DFT results

[optB88-vdW//rev-vdW-DF2] SiBrCl adsorbed on Si-terminated ZrSi2(021) (axes c < a < b) (remark: the same calculation in rev-vdW-DF2 missed its lab check; some starts fell apart, so it may be short-lived): formation energy relative to HCl(g), SiH₄(g), HBr(g) and H₂(g) = -2.57 eV
[harmonic transition-state theory on rev-vdW-DF2] SiH₂_ad → SiH_ad + H_ad on the (010) facet of ScSi terminated by both Sc and Si (axis lengths c < a < b) (remark: this method missed its lab check on barriers; the program warned about an electronic state; the barrier may be too low, as DFT didn't follow the whole path): log10 of the forward rate coefficient in s⁻¹ at 200 °C = 11.2, log10 of the forward rate coefficient in s⁻¹ at 300 °C = 11.6, log10 of the forward rate coefficient in s⁻¹ at 400 °C = 11.8, lg(k_rev/s⁻¹) at 300 °C, site-normalised, unit coverages = 7.4
[scalar-relativistic PBE0] free pair of neutral arsenic and silver atoms, spin-polarized (unrestricted), lowest state found (remark: the basis may hold a barely bound electron too tightly; unlike r2SCAN's): N↑ − N↓ at 0.35 Å separation = 2
[DFT-r2SCAN] diamond-cubic germanium (Fd3̄m), substitutional As (As(Ge)), defect charge of +1: As displacement from the ideal lattice site = 0.00 Å
[DFT (LDA)] anatase TiO₂:Si (1 Si_Ti per 8 f.u.), (101) film at -2% biaxial strain, space group Cm, the ideal anatase cell's axes, single domain at 0 K and fixed strain (remark: the same calculation in r2SCAN+rVV10 missed its lab check; r2SCAN+rVV10 missed a lab check of how strain shifts anatase's soft mode): P_ind normal to the film (E = 1 MV/cm, softer sense) = 3.38 μC/cm², out-of-plane Wst at 1 MV/cm (softer field polarity) = 1.68 J/cm³
[PBEsol ΔSCF on r2SCAN+rVV10 geometries] In₂O₃(111) (bixbyite, hydroxylated, bridging OH: 3.4 nm⁻²), surface O atom (bonded to In, and to Hf of the adsorbate; accepting an H bond from O; 0.7 Å above the adsorbate-free surface's top heavy atom) beside the adsorbed product of the step O-H* + Hf(NEtMe)4 → O-Hf(NEtMe)3* + HNEtMe, 0.56 nm⁻² coverage (remark: its lab check passed, but had no case like this; the product may have lower forms; less sure, as electrons probably drifted into a level that the hole pulls down): O 1s binding energy (referenced to the vacuum level of the adsorbate-free surface, calibrated to one measured line) = 533.86 eV, binding energy offset of the oxygen 1s photoemission peak from the substrate's own peak = -0.20 eV
[r2SCAN+rVV10] pristine Mo(110), reaction C3H10NSi* + H2 → C3H11NSi + H* at a full inhibitor layer of hexamethyldisilazane (bound by SiMe3(NHSiMe3) → SiC3H10N* + SiC3H9*; 1.3 per nm²), slab cell with a surface area of 1.54 nm² (remark: this method missed its lab check on layers' densities and losses): E(adsorbed products) − E(separated reactants) = -0.50 eV, E(separated products) − E(separated reactants) = 0.77 eV, E_des of the gaseous product = 1.27 eV
[DFT-r2SCAN] H interstitial in amorphous In-Zn-O (In:Zn = 1:3), charge state -1, H bonded to Zn (1.56 Å), closest O 2.61 Å away from H (remark: a learned potential made the glass; this method's wavenumbers just missed their lab check): maximum harmonic vibrational wavenumber of H = 1749 cm-1, Bader charge on H = -0.39 e